First-principles data

[PBE0-D3(BJ)//ωB97X-D3(BJ)] gaseous NbH3, name: niobium trihydride (remark: the singlet is spin-contaminated, so the true gap is probably about twice this; a structure keeps a stray imaginary mode): E_el(S = 0) − E_el(S = 1) = 0.31 eV
[LDA] antipolar Pbca phase of HfO2 with Lu and Ta substituted on 6.25% and 6.25% of the cation sites, respectively, unstressed, disorder represented by a single Hf28Lu2Ta2O64 quasirandom cell (remark: not checked against measurements): smallest of the three pseudocubic lattice parameters = 4.952 Å, intermediate pseudo-cubic cell parameter = 5.006 Å, longest edge of the pseudocubic cell = 5.178 Å
[r²SCAN+rVV10 on rescaled r²SCAN geometries] Cu (Fm-3m, #225), I trapped at a vacancy, equilibrated vacancies, P_HI = P_H2 = 1 bar, provided no compound phase forms (remark: not checked against measurements): log10 of the iodine solubility (atoms per host atom) at 100 °C = -44.7, log10 of the iodine solubility (atoms per host atom) at 400 °C = -27.1, log10 of the iodine solubility (atoms per host atom) at 800 °C = -18.8
[ωB97M-V//r²SCAN+rVV10] glassy AlOF, reaction AlI2* + F* → Al vacancy + AlFI2(g) at a top Al atom (originally bonded to 4 F and 2 O), after surface restructuring, in a cell of 1.39 nm² (remark: not checked against measurements; a state may be metastable; one site of one small amorphous model): E_des of the etch product = 5.11 eV
[r²SCAN] amorphous In-Zn mixed oxide with a molar In-to-Zn ratio of 1:5, O atom (bonded to 4 Zn; 3.07 Å from the defect) at an O vacancy holding two H (charge 0; as two H on metals; the missing O was bonded to 1 In and 3 Zn; nearest metals Zn at 2.0 Å, Zn at 2.1 Å, In at 2.4 Å, Zn at 2.6 Å and Zn at 2.6 Å) (remark: not checked against measurements; a learned potential made the glass; with the core hole its sign may differ): initial-state contribution to the O 1s binding energy shift from the average over O atoms in the defect-free film = 0.01 eV, defect-induced initial-state shift in the O 1s binding energy of the same atom = 0.00 eV
[r²SCAN] N-terminated rock-salt TaN(111) / CsCl-type RuAl(110) junction, lower crystal first, 12:8 ratio of surface cells, max. strain 2.2%, 8° between close-packed directions of adjacent crystals (remark: this method missed its lab check; an idealized interface; it has moments that may be an artifact): work of adhesion W_ad of the TaN (lower)/RuAl (upper) interface = 1.68 J/m^2
[ωB97M-V//ωB97X-D3(BJ)] gas-phase dissociative ionization e⁻ + LaH(OMe)2 → La(OMe)2⁺ + H + 2 e⁻ (remark: not checked against measurements): thermochemical reaction threshold ΔE(0 K) = 7.60 eV
[r²SCAN+rVV10] ZrO2 in the tetragonal P42/nmc structure with Sr replacing 9.38% of the cations, charge-balanced by vacancies on 4.69% of the O sites, unstressed, disorder represented by a single Zr29Sr3O61 quasirandom cell (remark: the tetragonal cell is distorted, and is tetragonal only on average; nearer to cubic than to tetragonal): Bader charge of Sr (average) = 1.60 e, Bader charge of Zr (average) = 2.69 e, Bader charge of O (average) = -1.36 e
[r²SCAN] an extra Na atom in amorphous CaMgSi2O6, charge +1, mean over cells' lowest sites (remark: this method missed its lab check; a learned potential made the glass): distance between Na and the closest atom = 2.24 Å
[scalar-relativistic PBE0] Cd + Au system (two neutral atoms in free space), lowest-energy state found, zero impact parameter, as a function of c.m. collision energy (remark: not checked against measurements): distance of closest approach at 1000 eV = 0.754 Å, distance of closest approach at 3000 eV = 0.555 Å
[scalar-relativistic r²SCAN] V + As system (two neutral atoms in free space), lowest-energy spin-unrestricted solution found: net number of unpaired electrons at 1.2 Å = 4, net number of unpaired electrons at 1.3 Å = 4, net number of unpaired electrons at 1.4 Å = 4, net number of unpaired electrons at 1.5 Å = 4, net number of unpaired electrons at 1.6 Å = 2, net number of unpaired electrons at 1.8 Å = 2
[r²SCAN ΔSCF] amorphous oxide with a metal composition of In:Ga:Zn = 1:3:2, O atom (neighbours Ga at 1.87 Å (which has 4 O), Ga at 1.88 Å (4 O), Ga at 2.04 Å (5 O)), undefected host, quenched structure no. 2 (remark: not checked against measurements; a learned potential made the glass): O 1s binding energy relative to the average for oxygen in the defect-free film = 0.56 eV